Simulation summary

formula  system  theory  remark  shortest interfacial Si–Co bond, adsorbate Si to surface Co [angstrom]  nearest-neighbor distance from adsorbate Si to surface Si [angstrom]  shortest interfacial H–Co bond, adsorbate H to surface Co [angstrom]  longest Si–H bond in the adsorbed species [angstrom]
SiH3_ad on the CoSi(100) facet terminated by both Co and Si and already bearing Cl adatoms at an areal density of 8.5 nm⁻²  1.17 nm² of surface per periodic cell  rev-vdW-DF2  the surface itself rearranges  2.28  2.75  1.56  1.70